DFT results

When CaLuNi2As2 (P-3m1) is calculated with PET-OMat-S (machine-learned potential), the elastic tensor component C44 is 39.35 GPa, the Hill-averaged Poisson ratio is 0.293, the v_L (polycrystal) is 4.463 km/s, the polycrystalline shear wave velocity is 2.415 km/s and the Debye temperature derived from elastic moduli is 303.2 K.
We ran PET-MAD-S 1.6 (machine-learned potential) on MgZn4Se3Te2 (R3m) and found that its elastic tensor component C44 is 20.58 GPa, its Hill-averaged Poisson ratio is 0.296, its v_L (polycrystal) is 4.087 km/s, its polycrystalline shear wave velocity is 2.201 km/s and its Debye temperature derived from elastic moduli is 247.7 K.